[DFT (LDA)] Y2PTe (space group R-3m), (11-20) facet, 6.1 Å thick: workfunction = 3.65 eV